DFT results

## SiCl4(ads) → SiCl3(ads) + Cl(ads) on Si-terminated PtSi(011), axes b < a < c, at an Pt precoverage of 17.7 nm⁻², supercell area of 1.58 nm²
RPBE//rev-vdW-DF2 results
remark: the saddle is mainly another motion than the bond's breaking; it binds differently on the clean surface
transition-state energy relative to that on the clean surface, both referenced to the gas phase: -0.34 eV